{"formula": "reconstructed amorphous SiO2 with F", "case": "one impact of a neutral 25 eV Ar atom, θ = 0°, impact point 0.1 Å from the uppermost Si atom, impact parameter 0.89 Å to an F at +0.8 Å and 0.10 Å to an Si at −0.4 Å relative to the top, Ts = 0 K, at the instant of maximum projectile force", "xc": "r2SCAN+rVV10 on r2SCAN geometries", "remark": "not checked against measurements; one trajectory, not a mean; a learned potential made the glass", "E_pot relative to the resting slab plus the isolated projectile [eV]": 7.00}
{"formula": "pristine molybdenum (110) substrate", "case": "C atom (bonded to H and 2 C, and to Mo of the surface; C-C 1.43 to 1.47 Å, C-surface Mo 2.49 Å; one of 3 alike) of intact adsorbed SiPh(OMe)3, adsorbate coverage of 0.65 per nm²", "xc": "r2SCAN+rVV10", "carbon–hydrogen bond length [Å]": 1.09, "vertical position with respect to the top non-H surface atom prior to adsorption [Å]": 2.2}
{"formula": "amorphous In-Zn mixed oxide with a molar In-to-Zn ratio of 1:2", "case": "O atom (of a hydroxyl; neighbours In at 2.17 Å (which has 5 O), In at 2.33 Å (6 O), In at 2.34 Å (5 O); H at 0.970 Å; 0.97 Å from the defect) at interstitial H (charge +1; as a hydroxyl; nearest metals In at 2.5 Å, In at 2.5 Å, In at 2.6 Å, In at 2.7 Å and In at 3.5 Å)", "xc": "DFT-r2SCAN", "remark": "not checked against measurements; a learned potential made the glass; includes a lasting rearrangement of the glass; without the cell's charged background, about 0.2 eV higher per unit of positive charge; with the core hole its sign may differ", "initial-state chemical shift of the O 1s binding energy from its mean in the defect-free film [eV]": 1.14, "ΔEB(O 1s, initial state) with respect to the same site in the defect-free cell [eV]": 1.62}
{"formula": "H-modified Cu(111) (4.6 H nm⁻² added to the bare surface)", "case": "recoil ejection of Cu from the surface, 0 K, 0.66 nm² cell, Cu kicked outward along the normal, 9 Cu-Cu and 2 Cu-H bonds to the surface, 0.91 Å below the topmost atom", "xc": "r2SCAN+rVV10 on r2SCAN geometries", "remark": "the same calculation in r2SCAN missed its lab check on differences between elements' cohesive energies", "energy to remove a neutral Cu atom to infinity without relaxation [eV]": 5.23}
{"formula": "single WSe2 sheet", "case": "one impact of a neutral 25 eV H atom, at normal incidence onto a 0 K slab, trajectory passing 0.51 Å from Se at the top and 1.48 Å from W 1.7 Å lower, depths measured from the host's highest atom, positive downward, negative above", "xc": "r2SCAN molecular dynamics", "remark": "the pseudopotentials make the closest collision's repulsion too low; one trajectory, not a mean", "potential energy change at 0.1 fs [eV]": -0.04, "potential energy change at 1 fs [eV]": -0.07, "potential energy change at 1.9 fs [eV]": -0.06, "potential energy change at 2.9 fs [eV]": 0.62, "potential energy change at 4.1 fs [eV]": 15.12, "potential energy change at 5.2 fs [eV]": 1.20}
{"formula": "unmodified NiAl (110) surface", "case": "ordered monolayer of the alcohol C8H18O (R-OH → RO* + ½ H2, R = octyl), packing density 3.46 molecules/nm², 2 per supercell", "xc": "BEEF-vdW on rev-vdW-DF2 geometries", "remark": "this kind of calculation missed its lab check; such changes were mostly too negative", "Φ_coated − Φ_uncoated [eV]": -1.71}
{"formula": "the gas-phase protolysis Ga(C2H5)(CH3O)2 + CH3OH → Ga(CH3O)3 + C2H6", "xc": "transition-state theory with Eckart tunneling on ωB97M-V//ωB97X-D3(BJ)", "remark": "this method missed its lab check on rates", "log₁₀ of the rate coefficient in cm³ molecule⁻¹ s⁻¹ at 100 °C in the high-pressure limit": -23.3, "log₁₀ of the rate coefficient in cm³ molecule⁻¹ s⁻¹ at 200 °C in the high-pressure limit": -21.6, "log₁₀ of the rate coefficient in cm³ molecule⁻¹ s⁻¹ at 300 °C in the high-pressure limit": -20.4, "log₁₀ of the rate coefficient in cm³ molecule⁻¹ s⁻¹ at 400 °C in the high-pressure limit": -19.5}
{"formula": "diamond cubic Si", "sg": "Fd-3m", "case": "Ag on Si's site, charge +1, spin 1, about Cs symmetry, nucleus: Si with 4 Si at 2.35 to 2.38 Å, 6.75 Å from the atom with the most spin, mean of 2 alike", "xc": "DFT-HSE06", "remark": "the ground state is unsure; the isotropic part lacks core polarization", "eigenvalue of A(²⁹Si) closest to zero [MHz]": -4.67, "²⁹Si principal hyperfine coupling constant (intermediate in magnitude) [MHz]": -4.91, "largest-magnitude principal value of the ²⁹Si hyperfine tensor [MHz]": -9.58}
{"formula": "amorphous In-Zn mixed oxide with a molar In-to-Zn ratio of 2:1", "case": "In atom (bonded to 5 O at 2.08 to 2.25 Å), undefected host, quenched structure no. 7", "xc": "DFT-r2SCAN", "remark": "such values missed their lab check, which had only other elements; a learned potential made the glass", "¹¹⁵In quadrupolar coupling constant C_Q [MHz]": 166, "EFG asymmetry parameter η": 0.15}
{"formula": "ferroelectric orthorhombic HfO2", "case": "hafnium-site tungsten (W_Hf), charge -3, spin 1/2, about C1 symmetry, nucleus: Hf with 7 O at 2.05 to 2.25 Å, 3.62 Å from the atom with the most spin", "xc": "DD-PBE0 on HSE06 geometries", "remark": "hardly checked against measurements for such a metal; the electron may be partly the host's own; the isotropic part lacks core polarization", "A_iso(¹⁷⁷Hf) [MHz]": 10.5, "¹⁷⁷Hf anisotropic hyperfine parameter b (A∥ = a + 2b) [MHz]": 0.36}
{"formula": "unmodified RuAl (110) surface", "case": "ordered monolayer of C6H6O (R-OH → RO* + ½ H2, R = phenyl), packing density 3.19 molecules/nm², 2 per supercell", "xc": "BEEF-vdW on rev-vdW-DF2 geometries", "remark": "this kind of calculation missed its lab check; r2SCAN+rVV10's magnetism here may be an artefact; such changes were mostly too negative; a ring has leant over, and binds through its carbons", "Φ_coated − Φ_uncoated [eV]": -1.14}
{"formula": "clean Ge(001)-2×1", "case": "reaction Si2Cl6(g) → SiCl3* + SiCl3* (dissociative adsorption; the two halves go to opposite ends of two neighbouring dimers) at whichever two nearby dimer atoms give the lowest path (bare Ge and bare Ge), 2.56 nm² cell", "xc": "HSE06-D3(BJ)//r2SCAN+rVV10", "remark": "not checked against measurements", "E(product) − E(separated reactants) [eV]": -2.50}